Crystal & Space group & Method & Volume [Å³ per atom] \\
\hline
SrMg2O3 & Pmmn & r2SCAN+rVV10 & 12.5 \\
Sr4AlTaO8 & Cmmm & r2SCAN & 13.5 \\
BiRuO$_4$ & C2/c, monoclinic & HSEsol & 12.0 \\
CaCdSe$_2$ & P6$_3$/mmc, hexagonal & r2SCAN & 24.9 \\